compound	space group	case	theory	remark	result	lab value
Ge2OF5	C2/m	-	HSE06@PBE	-	calculated smallest direct gap 5.418 eV	-
CrLi2O2F	#12	-	PBE+U	-	calculated gap between filled and empty bands at the mesh's k-points, which can be wider than the band gap (0 if under 0.1 eV) 3.45 eV	-
fluorite thorium dioxide	-	+2% (001) biaxial strain	DFT (LDA)	doubtful	mean electron mass 1.48 m_e	-
half-Heusler yttrium platinum antimonide	-	-	AM05	without LO-TO splitting	top optical phonon 185 cm-1	-
scandium gallium nitride (ScGaN2)	#164	-	DFT (LDA)	-	energy of formation -1.56 eV/atom	-
sodium rubidium tin iodide (NaRbSn2I6)	#123	-	DFT (PBE)	-	density 3.752 g/cm³; mean distance to the nearest neighbour 3.376 Å; lattice constant a 6.257 Å; lattice constant c 12.52 Å; mean distance from the Na site to its 12 nearest neighbours 4.370 Å	-
ceria (CeO2)	-	+4.5% shear deformation between [110] and [001]	DFT (PBE)	-	static permittivity 31.5	unstrained CeO2 (cubic, Fm-3m): static permittivity 26
gold copper antimonide (AuCuSb2)	#164	-	PET-OMat-S (machine-learned potential)	-	lowest optical phonon at the zone centre (negative if imaginary) 64.96 cm⁻¹	-
Ag2Ga3	P-3m1	-	DFT (r2SCAN)	-	energy of formation 0.12 eV/atom	-
CaVGe2O7	Ama2	-	PBE+U	-	volume 14.0 Å³/atom	-
niobium vanadium selenide (Nb3VSe8)	#156	-	PBE+D3(BJ)	-	net moment 0.09 μB/atom	-
lanthanum gold oxide (LaAuO2)	#187	-	SevenNet-0 (machine-learned potential)	doubtful: it relaxed to a cell whose proportions differ from the given one's by over 8%	lowest optical phonon at the zone centre (negative if imaginary) -104.7 cm⁻¹	-